Calculated properties

the reaction MoH2(EtCp)2* → MoH(EtCp)2* + H* on Mo(110) precovered with 9.1 CO per nm², 1.75 nm² cell by optB88-vdW//rev-vdW-DF2 (remark: the same calculation in rev-vdW-DF2 missed its lab check on clean surfaces' barriers; an adsorbate's ring lies on the surface, and has nearly left its metal; an adsorbed state may be short-lived) -> transition-state energy relative to the adsorbed reactant 0.35 eV
dissociation of adsorbed HCOOH into adsorbed HCOO and H on Ir(111) at an EtCp precoverage of 1.9 nm⁻², 1.61 nm² cell by optB88-vdW//rev-vdW-DF2 (remark: the same calculation in rev-vdW-DF2 missed its lab check on clean surfaces' barriers) -> transition-state energy relative to the adsorbed reactant 0.23 eV, reverse activation barrier from the separately adsorbed products 0.73 eV
the reaction Ru(dmpd)2* → Ru(CH3C(CH2)CHC(CH2)CH2)(dmpd)* + H* on Ru(10-15) precovered with 1.2 dmpd per nm², 1.69 nm² cell, dmpd: 2,4-dimethylpentadienyl by RPBE//rev-vdW-DF2 (remark: an adsorbed state may be short-lived; the reactant is unbound in this method, so this means little) -> transition-state energy relative to the adsorbed reactant 0.43 eV
formation of Co(PF3)4* and H* from CoH(PF3)4* on the Co/Si-terminated CoSi(100) slab with Co preadsorbed at an areal density of 20.5 nm⁻², 1.56 nm² cell by optB88-vdW//rev-vdW-DF2 (remark: the same calculation in rev-vdW-DF2 missed its lab check on clean surfaces' barriers; it may split as it lands) -> transition-state energy relative to the adsorbed reactant 0.26 eV
elementary step CH3O* → CH3* + O* at the Al/Ru-terminated (110) surface of RuAl by rev-vdW-DF2 (remark: this method missed its lab check) -> transition-state energy relative to the adsorbed reactant 1.10 eV
dissociation of adsorbed cyclo[CH2CHCHCHCHCH] into adsorbed C6H6 and H on the Pt(111) surface by rev-vdW-DF2 (remark: this method missed its lab check) -> transition-state energy relative to the adsorbed reactant 0.70 eV
reaction Cu(hfac)2* → Cu(hfac)* + hfac* on Al-terminated θ-CuAl2(001) precovered with 1.6 CH3CH(CH2)CH3 per nm², 1.83 nm² cell, hfac: hexafluoroacetylacetonate by optB88-vdW//rev-vdW-DF2 (remark: the same calculation in rev-vdW-DF2 missed its lab check on clean surfaces' barriers; the surface itself rearranges; an adsorbed state may be short-lived; it may split as it lands; the layer has a lower arrangement that the search missed; the saddle has no imaginary mode on a rigid slab; the top lies below the separated reactants or products) -> transition-state energy relative to the adsorbed reactant -0.01 eV
the reaction Rh(C2H4)2(acac)* → Rh(C2H4)2* + acac* on Rh(111) precovered with 10.2 Si per nm², 1.57 nm² cell, acac: acetylacetonate by RPBE//rev-vdW-DF2 (remark: the surface itself rearranges; a bond is so stretched that an adsorbate may be little more than its pieces; an adsorbed state may be short-lived; the saddle has no imaginary mode on a rigid slab; the top lies below the separated reactants or products) -> transition-state energy relative to the adsorbed reactant -0.07 eV
the reaction CoH* → Co* + H* on Co/Si-terminated CoSi2(110) by optB88-vdW//rev-vdW-DF2 (remark: the same calculation in rev-vdW-DF2 missed its lab check) -> transition-state energy relative to the adsorbed reactant 0.31 eV
SiCl2* → SiCl* + Cl* on the Mo/Si-terminated (110) surface of tetragonal MoSi2 by optB88-vdW//rev-vdW-DF2 (remark: the same calculation in rev-vdW-DF2 missed its lab check) -> transition-state energy relative to the adsorbed reactant 0.12 eV, ETS − E(gas-phase reactant) -2.34 eV
reaction Al(N(CH3)2)2(CH3)* → Al(N(CH3)2)(CH3)* + N(CH3)2* on Al-terminated Al3Ti(110) precovered with 8.6 C per nm², 1.4 nm² cell by RPBE//rev-vdW-DF2 (remark: the surface itself rearranges; the layer rearranges into a lower form than its reference; the layer has a lower arrangement that the search missed; counts from the reactant's rearranged layer; may include a further rebuilding of the surface) -> transition-state energy relative to the adsorbed reactant 0.37 eV, reverse activation barrier from the separately adsorbed products 0.95 eV
the reaction AlH(acac)* → AlH* + acac* on Al-terminated Ni2Al3(10-11), acac: acetylacetonate by RPBE//rev-vdW-DF2 -> transition-state energy relative to the adsorbed reactant 1.08 eV
the reaction Si3H8* → SiH3SiH2* + SiH3* on Ni/Si-terminated NiSi(111) precovered with 1.7 CH2CHCH2 per nm², 1.16 nm² cell by rev-vdW-DF2 (remark: this method missed its lab check on clean surfaces' barriers; getting through the layer probably has a higher barrier; the saddle is mainly another motion than the bond's breaking) -> transition-state energy relative to the adsorbed reactant 0.15 eV, reverse activation barrier from the separately adsorbed products 1.53 eV, ETS − E(gas-phase reactant) -0.48 eV, ΔΔE_TS (covered − clean, each vs. gas phase) -0.41 eV
dissociation of adsorbed CHCHCH into adsorbed C2H2 and CH on the Al-terminated NiAl(100) surface by r2SCAN+rVV10//rev-vdW-DF2 (remark: the same calculation in rev-vdW-DF2 missed its lab check; a much lower path may exist) -> transition-state energy relative to the adsorbed reactant 2.23 eV
reaction Si3H8* → SiH3SiHSiH3* + H* on Ni-terminated δ-Ni2Si(100) (axes b < a < c) precovered with 13.4 Si per nm², 1.05 nm² cell by rev-vdW-DF2 (remark: this method missed its lab check on clean surfaces' barriers) -> transition-state energy relative to the adsorbed reactant 0.45 eV, ETS − E(gas-phase reactant) -0.17 eV
AlH3Br* dissociation to AlH3* + Br* on the (110) face of Al-terminated D0₂₃ (ZrAl3-type) ZrAl3 by r2SCAN+rVV10//rev-vdW-DF2 (remark: the same calculation in rev-vdW-DF2 missed its lab check) -> transition-state energy relative to the adsorbed reactant 0.15 eV